{"formula": "Li2O", "sg": "Pnma", "case": "at 4 GPa", "xc": "GGA-PBEsol", "remark": "doubtful: two programs disagree under PBEsol", "conduction-band effective mass [m_e]": 0.85}
{"formula": "NiPt2Ge3", "sg": "R3m", "xc": "r²SCAN", "E_f [eV/atom]": -0.24}
{"formula": "GeSi6C6Sn", "sg": "R3m", "xc": "MACE-MPA-0 (machine-learned potential)", "atomic volume [Å3/atom]": 12.4}
{"formula": "Ba2CN2Cl2", "sg": "C2/m", "xc": "GGA-PBEsol", "volumetric mass density [g/cm3]": 3.815, "average distance from each atom to its closest neighbor [angstrom]": 2.206, "lattice parameter a [angstrom]": 9.919, "unit cell dimension b [angstrom]": 4.524, "lattice constant c [angstrom]": 7.543, "conventional unit cell angle β [°]": 97.40}
{"formula": "V3Mn2ReCo3Pt3", "sg": "P-1", "case": "+1.5% biaxial strain in the (100) plane, other dimensions held", "xc": "GGA-PBEsol", "remark": "doubtful", "net magnetic moment μ [Bohr magnetons per atom]": 0.29}
{"formula": "BaCaSn2O6", "sg": "Amm2", "xc": "mBJ", "hole eff. mass (directional harmonic avg.) [m_e]": 1.681}
{"formula": "Bi3SbSeTe5", "sg": "R3m", "case": "2 GPa", "xc": "rev-vdW-DF2", "calculated electronic band gap [eV]": 0.17}
{"formula": "As", "sg": "C2/m", "xc": "HSE06+D3(BJ)", "bulk modulus [GPa]": 64, "lab value": "As (R-3m): bulk modulus = 59 GPa"}
{"formula": "GaMo", "sg": "Pnma", "xc": "r²SCAN", "volumetric mass density [g/cm3]": 9.036, "average distance from each atom to its closest neighbor [angstrom]": 2.567, "lattice parameter a [angstrom]": 6.033, "unit cell dimension b [angstrom]": 3.990, "lattice constant c [angstrom]": 5.060, "minimum Mo–neighbor distance d_min [angstrom]": 2.567}
{"formula": "ordered Ge0.125Si0.875", "sg": "Cm", "case": "(010) in-plane biaxial strain of -0.8%", "xc": "DFT-LDA", "hole eff. mass (directional harmonic avg.) [m_e]": 0.206}
{"formula": "GaPt6Ta", "sg": "Amm2", "xc": "GGA-PBEsol", "density of states within about 0.4 eV of the Fermi energy [states/eV per atom]": 0.326, "energy difference ΔE with respect to the P4/mmm ordered configuration [meV atom⁻¹]": 7.267}
{"formula": "L12 TiAl3", "sg": "Pm-3m", "xc": "HSE", "atomic volume [Å3/atom]": 15.5}
{"formula": "IrRu2O6", "sg": "P-3m1", "xc": "r²SCAN", "density of states within about 0.2 eV of the Fermi energy [states/eV per atom]": 0.345}
{"formula": "AlIn2Sb3", "sg": "Imm2", "xc": "GGA-PBEsol", "calculated minimum vertical band gap [eV]": 0.203}
{"formula": "MoNb2Ta2P5", "sg": "P-6m2", "xc": "r²SCAN", "atomic volume [Å3/atom]": 15.6}
{"formula": "Pt2V2Se5Te3", "sg": "P3m1", "case": "FM state", "xc": "mBEEF", "net magnetic moment μ [Bohr magnetons per atom]": 0.24}
{"formula": "Pb2Sr2SiGe", "sg": "Imma", "xc": "MACE-MPA-0 (machine-learned potential)", "E_f [eV/atom]": -0.20}
{"formula": "Sn7S5Se2", "sg": "C2/m", "case": "on the lattice of Cd7S5Se2", "xc": "r²SCAN", "density of states within about 0.4 eV of the Fermi energy [states/eV per atom]": 0.113}
{"formula": "Mn2CaCs2Te4", "sg": "C2/m", "case": "(010) in-plane biaxial strain of +2.4%", "xc": "GGA-PBEsol", "maximum spin magnetic moment on a single atom [μ_B]": 3.956, "E_strain [meV atom⁻¹]": 5.095, "average in-plane stress (tensile positive) [GPa]": 0.983}
{"formula": "SbSeBr", "sg": "P3m1", "xc": "DFT-LDA", "calculated minimum vertical band gap [eV]": 0.937}
{"formula": "Hg3CdSTe3", "sg": "Amm2", "case": "(001) in-plane biaxial strain of +1%", "xc": "GGA-PBEsol", "E_strain [meV atom⁻¹]": 0.716, "average in-plane stress (tensile positive) [GPa]": 0.356}
{"formula": "Ti3ZnIn2", "sg": "P4/mmm", "xc": "GGA-PBEsol", "minimum optical phonon frequency ω_min at the Γ point (imaginary modes negative) [cm-1]": 80.24}
{"formula": "IrRuY", "sg": "Imma", "xc": "SCAN", "density of states within about 0.2 eV of the Fermi energy [states/eV per atom]": 0.915}
{"formula": "La2BiTe", "sg": "Cmme", "case": "+1.5% biaxial strain in the (001) plane", "xc": "r²SCAN", "largest Te–ligand distance in the first coordination shell [angstrom]": 3.361, "(001) out-of-plane strain [%]": -1.150}